First-principles data

hydroxylated wurtzite ZnO(10$\bar{1}$0) with 3.0 on-top OH, 3.0 μ-OH and 3.0 H$_{2}$O per square nanometre, surface O atom (bonded to 3 Zn, and to Mg of the adsorbate; 1.4 Å below the adsorbate-free surface's top heavy atom) beside the adsorbed product of the step O-H* + MgCp2 → O-Mg(C5H5)* + CpH, surface coverage 0.75 nm⁻² | r2SCAN+rVV10 (remark: the product may have lower forms) | shortest bond length O-Zn: 1.96 Å | longest bond length O-Zn: 1.98 Å | bond length O-Mg (to the adsorbate): 2.09 Å